{"formula": "Gd2Ni3Si", "sg": "P63/mmc, hexagonal", "xc": "r²SCAN", "formation energy [eV/atom]": -0.54}
{"formula": "trirutile-type NiTa2O6", "xc": "r²SCAN", "formation energy [eV/atom]": -2.69}
{"formula": "SrZr3N4", "sg": "I4/mmm, tetragonal", "xc": "r²SCAN", "formation energy [eV/atom]": -1.55}
{"formula": "Sr2ZnN2", "sg": "I4/mmm, tetragonal", "xc": "r²SCAN", "formation energy [eV/atom]": -0.72}